Computed values

Ag2BiSbS4 (Imma, no. 74), vacancy on the S sublattice, Wyck. 8h, x/a = 0, y/b = 0.0, z/c = 0.75 / r2SCAN with HSE06 band edges (remark: further charges may be stable; By its imaginary polar vibration the perfect crystal would distort at 0 K, and these numbers are for the undistorted form) / (0/+2) level relative to the valence band maximum: 0.41 eV / (0/+2) level's depth below the conduction band minimum: 0.60 eV
columbite NiNb2O6 (100), outermost layer a half-occupied layer of Ni, subsurface O / r2SCAN+U / change in distance of the outermost Ni atoms from the slab midplane on relaxation: -0.47 Å
sapphire (Al2O3), N–Cl defect pair (N_{O}–Cl_{O}) / PBE0 (remark: the host may rearrange around Cl_O–N_O(-2); at or just beyond a band edge in HSE06) / (−2/0) level relative to the valence band maximum: 8.52 eV / (−2/0) level's depth below the conduction band minimum: 0.33 eV
TbHo3S6 (P2_1/m, no. 11), Mg on the Ho site, 2e Wyckoff site, (x, y, z) = (0.16, 0.25, 0.58) / r2SCAN with HSE06 band edges (remark: further charges may be stable; 4f levels left out) / (−1/+1) level relative to the valence band maximum: 0.22 eV / (−1/+1) level's depth below the conduction band minimum: 1.68 eV
BiIrSe (P2_13, no. 198), S on the Se site, growth conditions giving the lowest defect formation energy / r2SCAN with HSE06 band edges / formation energy with the Fermi level at midgap: 0.09 eV
AgAl3As2Te2 (P-4m2, no. 115), Ni on the Al site, Wyckoff position 1d (0, 0, 0.5) / r2SCAN+rVV10 with HSE06 band edges (remark: further charges may be stable) / number of unpaired electrons (q = -1): 2 / number of unpaired electrons (q = -2): 1
Gd(SO4)(OH) (P2_1/c, no. 14), (001) surface, outermost layer O, subsurface H, 2 O and S, from the bulk band edges / HSE / ionization potential: 9.20 eV
MgCd7Te8 (F-43m, no. 216), native Te interstitial / r2SCAN+rVV10 with HSE06 band edges / number of unpaired electrons (q = +2): 0.00 / number of unpaired electrons (q = +1): 1 / number of unpaired electrons (q = 0): 0.00
AuGeP (001) (C2, no. 5), outermost layer Ge, subsurface Au, from the bulk band edges / r²SCAN / CBM depth below vacuum: 4.24 eV
Sc2SeS (R3m), (01-12) surface, ending in Se over Sc and, on the other side, ending in Sc over S, Sc and Se / r²SCAN / γ_avg: 0.93 J/m² / half the trace of the mean surface stress tensor (tensile positive): 0.5 N/m
GaAlO2 (R-3m), (01-12) surface, ending in O over GaAl / r²SCAN / work function: 4.44 eV
Hf3SnO8 (P2, no. 3), Nb on the Hf site, Wyckoff position 1a (0, 0, 0) / r2SCAN with HSE06 band edges (remark: further charges may be stable) / number of unpaired electrons (q = +1): 0.00 / number of unpaired electrons (q = 0): 1